Q: What does PBE give for hexagonal ReRu₃ in P6₃/mmc, no. 194?
A: The DOS near EF (about ±0.4 eV) is 0.718 states/eV per atom.

Q: What does rSCAN give for trigonal MoSiC₂ in P3m1, no. 156?
A: The DOS near EF (about ±0.4 eV) is 0.385 states/eV per atom.